Computed values

We ran rVV10 on a two-dimensional crystal of In2S3 (diindium trisulfide) (space group #36) (1 layer) and found that its E_vac − E_VBM is 6.89 eV.
When a neutral Ti self-interstitial (Ti_i) in Ti3NbO8 (space group #25) (24-atom cell) is calculated with r2SCAN+SOC, the electronic density of states near the Fermi level (within about 0.4 eV) is 0.614 states/eV per atom.
When the (11-20) surface of GaCdSbSe (space group #160) (6.5 Å film) is calculated with HISS+SOC (remark: doubtful: it includes the strain energy of another functional's geometry), the surface formation energy is 0.48 J/m2.
When a neutral Mg-on-Ba antisite (13-fold site) in Ba4MgIn (space group P4/mmm) (24-atom cell) is calculated with DFT-PBEsol, the electronic density of states near the Fermi level (within about 0.4 eV) is 1.053 states/eV per atom.
When the (001) surface of Co7Nb2 (space group #12) (17.5 Å film) is calculated with DFT-HSE06, the calculated band gap is 0.00 eV.
We ran PBEsol+DMFT on Mo replacing Cu (MoCu) (site 1 of 2) in kesterite-type copper zinc tin selenide (1 in 8) and found that its maximum PM-phase persistent d-shell moment is 0.516 μB and its largest instantaneous d-electron local moment is 1.684 μB.
We ran HSEsol on MoVTi3C5 (space group #8) and found that its electronic density of states near the Fermi level (within about 0.4 eV) is 0.243 states/eV per atom and its Ti3V2C5–Ti3Mo2C5 mixing energy (C2/m endmembers as reference) is -1.696 meV atom⁻¹.
When Sr2Pd2In3 (space group C2/m) is calculated with DFT-HSE06, the electronic density of states near the Fermi level (within about 0.4 eV) is 0.431 states/eV per atom.
We ran BLYP on La5TlSe4 (space group I4/m) and found that its electronic density of states near the Fermi level (within about 0.4 eV) is 0.556 states/eV per atom.
When a (110) film of MgYPdAu (about 12 Å thick, with Ag for the outermost Au) is calculated with WC, the calculated band gap is 0.00 eV.
We ran DFT-r2SCAN on Sb substituting for Si in HfFeNiSi2 (space group I-4m2) (1 in 10) and found that its electronic density of states near the Fermi level (within about 0.4 eV) is 0.564 states/eV per atom.
We ran r2SCAN+D3(BJ) on the (10-10) surface of SnAs (tin monoarsenide) (space group #194) (10.3 Å film) and found that its calculated band gap is 0.00 eV.